{"formula": "oxygen vacancy in TiN(111)/a-HfO2/TiN(111) stack with 5.2 extra O atoms per nm²", "case": "3.6 Å from the electrode's outer plane at interface 1, in the amorphous HfO2, at a site bonded to 4 Hf, 8.6×10¹³ per cm²", "xc": "r2SCAN", "remark": "one site in one model", "number of electrons the electrode gains from the defect, from Bader analysis": 0.11, "shortest distance across the vacancy, Hf-Hf [Å]": 3.05}